Simulation summary

compound  symmetry  method  reflectance at 58.4 nm by TDDFT [%]  reflectance at 30.4 nm by TDDFT [%]  depth of absorption at 58.4 nm by TDDFT [nm]  depth of absorption at 30.4 nm by TDDFT [nm]
GeAs  P3m1  DFT (LDA)  4.2  0.12  65.5  63.7
MnCrGeO6  P42nm  DFT-r2SCAN  16.3  1.08  5.5  16.6
Be3P2  I41/acd  DFT-r2SCAN  13.8  0.27  30.0  286.7
Rb2CuRhCl6  Fm-3m  DFT-r2SCAN  12.8  0.66  7.9  44.3